Simulation summary

[PBEsol] Ca3ZnF8 (Cmmm): me* = 0.59 m_e
[rev-vdW-DF2] trigonal ScGe2SbTe5 (#156), uniaxially strained by +1% along [11-20] (remark: doubtful: the k-points may have missed a band edge, or a crossing of bands): me* = 0.61 m_e
[LDA] orthorhombic CsGe3P3 (#26): me* = 0.45 m_e
[PBEsol] trigonal MgCdZn8Se10 (#156): me* = 0.10 m_e
[PBEsol] orthorhombic HfZrSi2O8 (#38): me* = 0.39 m_e
[PBE] γ-lithium arsenate (#62): me* = 0.62 m_e
[RPBE] Al2AsSb (P3m1) (remark: doubtful: the gap is so narrow that the bands may be inverted): me* = 0.09 m_e
[PBEsol] tetragonal Sr2ZrSnO6 (#87), (100) biaxial strain, ε = +0.75% (remark: doubtful): me* = 0.50 m_e
[PBE] h-barium titanate, uniaxially strained by +1% along [0001]: me* = 0.72 m_e [experiment: BaTiO3 (P4mm): electron mass = 6.5 m_e (n-type)]
[MS2] trigonal ordered Ga0.5Al0.5N (#156), uniaxially strained by -1% along [0001]: me* = 0.23 m_e
[PBE] rhombohedral In4GaAl2P7 (#160), uniaxially strained by -2% along [0001]: me* = 0.15 m_e
[PBE] Sc2Ti2O7 (C2/m), -0.75% biaxial strain in the (010) plane (remark: doubtful): me* = 2.89 m_e
[GFN1-xTB (tight binding)] MoW3S2Se6, two-dimensional crystal: me* = 0.54 m_e
[SCAN] rhombohedral Mg2PCl (#160): me* = 0.25 m_e
[PBE] orthorhombic Mg2Hg3SeTe4 (#44): me* = 0.06 m_e
[PBEsol] monoclinic InAl3PAs3 (#6), uniaxially strained by -2.4% along [001]: me* = 0.27 m_e
[PBEsol+D3(BJ)] SrCaAsI (Pmm2): me* = 0.28 m_e
[PBE] monoclinic BiSbTe3 (#9) (remark: doubtful: the gap is so narrow that the bands may be inverted): me* = 0.32 m_e
[LDA] orthorhombic Al3B5N8 (#25): me* = 0.65 m_e
[PBE] monoclinic PbS2O5 (#14), (001) biaxial strain, ε = +2% (remark: doubtful): me* = 1.61 m_e
[PBEsol] tetragonal KLaTi2O6 (#121) (remark: doubtful): me* = 1.02 m_e
[GFN1-xTB (tight binding)] monoclinic ordered Si2.5Ge0.5N4 (#9), under +6.75% shear between [001] and [010]: me* = 1.15 m_e
[r2SCAN] hexagonal BeIn2P2S (#187): me* = 0.38 m_e
[PBE] tetragonal LiBPbO4 (#82): me* = 0.62 m_e